DFT results

tetragonal AlNi2Mg (space group P4/mmm), (110) slab, t_film = 4.1 Å
functional: HSE06 hybrid DFT
remark: doubtful: it includes the strain energy of another functional's geometry
surface energy: 1.54 J/m2

quartz (SiO2) (space group P3_221), (0001) slab, t_film = 5.5 Å
functional: DFT (PBEsol)
surface energy: 2.39 J/m2
lab value: SiO2 (quartz, P3121): mean surface energy 0.78 J/m² (powder)

orthorhombic Pd2GdSi (space group Pnma), (100) slab, t_film = 11.0 Å
functional: HISS
remark: doubtful: it includes the strain energy of another functional's geometry
surface energy: 1.68 J/m2

Cu2SiS2Se (space group Imm2), (010) surface, 11.0 Å film
functional: r2SCAN meta-GGA
surface energy: 0.37 J/m2

tetragonal Au2Ca2Ba (space group I4/mmm), (100) slab, t_film = 7.2 Å
functional: r2SCAN+SOC
remark: doubtful: it includes the strain energy of another functional's geometry
surface energy: 0.54 J/m2

cubic GaCuPdHf (space group F-43m), (110) slab, t_film = 8.8 Å
functional: r2SCAN meta-GGA
surface energy: 1.69 J/m2

tetragonal Ga2Ti2Hf (space group P4/mbm), (100) slab, t_film = 14.4 Å
functional: SG4
remark: doubtful: it includes the strain energy of another functional's geometry
surface energy: 2.31 J/m2

Ba2CN2I2 (space group C2/m), (010) surface, 4.7 Å film
functional: r2SCAN+SOC
remark: doubtful: it includes the strain energy of another functional's geometry
surface energy: 0.25 J/m2

orthorhombic Ga2BaSi2 (space group Cmcm), (100) slab, t_film = 4.3 Å
functional: HSE06 hybrid DFT
remark: doubtful: it includes the strain energy of another functional's geometry
surface energy: 0.78 J/m2

monoclinic Ag2Cr2SbS6 (space group C2/m), (010) slab, t_film = 16.1 Å
functional: SevenNet-l3i5 (machine-learned potential)
surface energy: 0.35 J/m2

cubic RaO (space group Fm-3m), (110) slab, t_film = 16.0 Å
functional: r2SCAN meta-GGA
surface energy: 0.68 J/m2

trigonal ordered Al0.5Ga0.5N (space group P3m1), (11-20) slab, t_film = 7.9 Å
functional: DFT (PBEsol)
surface energy: 2.14 J/m2